- Cd3ZnS4 (P-43m), neutral Zn vacancy, 32-atom cell, from the pure elements: r²SCAN ΔE_f 4.82 eV
- Al₄C₅HfZr (R3m, No. 160), neutral hafnium-on-aluminum antisite defect (site 2 of 4), 33-atom simulation cell, with respect to the elemental phases: PBE ΔE_f -0.48 eV
- GaInO₆Sc₂ (R3, No. 146), neutral indium-on-gallium antisite defect, 40-atom simulation cell, with respect to the elemental phases: PBEsol ΔE_f 0.98 eV
- MgO₃Zn₂ (P3m1, No. 156), neutral vacant oxygen site (site 5 of 6), 36-atom simulation cell, with respect to the elemental phases: r²SCAN ΔE_f 4.21 eV